Q: What does DD-PBE0 on HSE06 geometries give for a Cr dopant on a Hf site in ordered Hf$_{0.5}$Zr$_{0.5}$O$_{2}$ (Pc) (polar orthorhombic phase, Hf and Zr in alternate (001) planes, charge -1, spin 3/2, about C1 symmetry, nucleus: Cr with 6 O at 1.94 to 2.21 Å, part of the defect and with the most spin) (remark: not checked against measurements)?
A: The nuclear quadrupole coupling e²qQ/h of ⁵³Cr is -6.75 MHz.

Q: What does PBEsol on HSE06 geometries give for a Cr dopant on a La site in hexagonal lanthanum oxide (charge -2, spin 5/2, about C1 symmetry, nucleus: Cr with 2 O at 2.03 Å, part of the defect and with the most spin) (remark: not checked against measurements; this charge is never the stable one; the ground state is unsure)?
A: The nuclear quadrupole coupling e²qQ/h of ⁵³Cr is 28.8 MHz.